Q: What does transition-state theory on HSE06-D3(BJ)//r²SCAN+rVV10 give for tricarbonyl(trimethylenemethane)ruthenium adsorbed on a full inhibitor layer of acetic acid (bound by AcOH + NH2* → C2H3O2* + NH3; 4.3 per nm²) on a-Si$_3$N$_4$ with 4.3 NH$_2$/nm² and 4.3 NH/nm² (supercell area 1.16 nm², p$_{gas}$ = 10 Pa) (remark: not checked against measurements; one patch of a glass that a learned potential made; the slab has a lower form; with estimated vibrations)?
A: The log10 of the equilibrium fractional coverage by the intact molecule, ignoring reactions (250 °C) is -8.0.

Q: What does B2GP-PLYP-D3(BJ)//ωB97X-D3(BJ) give for the gas-phase dissociation ZrCp(NMe2) → ZrCp + NMe2 (remark: not checked against measurements; a ground state's spin is unsure)?
A: The bond dissociation energy at 0 K is 4.02 eV.

Task: estimate the CCSD(T)//ωB97X-D3(BJ) result for the gas-phase dissociative electron attachment e⁻ + P(vinyl) → P⁻ + C2H3 (remark: not checked against measurements).
Answer: thermochemical threshold energy at 0 K 2.86 eV

Task: estimate the DFT (r2SCAN) result for an O atom (bonded to 2 In, 1 Ga and 1 Zn; 3.23 Å from the defect) at interstitial H (charge -1; as a hydroxyl; nearest metals Ga at 2.3 Å, In at 2.6 Å, In at 2.7 Å, Ga at 2.7 Å and In at 2.9 Å) in amorphous 2:2:1 indium-gallium-zinc oxide (remark: such values missed their lab check; a learned potential made the glass; the structure isn't a minimum in HSE06; metals trap two of the electrons, and in HSE06 such forms are almost never as stable as charge +1).
Answer: quadrupole coupling C_Q of ¹⁷O 2.33 MHz and field-gradient asymmetry η 0.13